Computed values

rubidium copper sulfide RbCu₂S₃ (Cmcm) by DFT (r2SCAN) -> modulus of elasticity in shear 13 GPa, modulus of elasticity 35 GPa
LiCaMgSiN3 (C2/m) by diffusion Monte Carlo on cohesion (with LDA's fixed nodes) -> cohesive energy E_coh from diffusion quantum Monte Carlo 4.639 eV atom⁻¹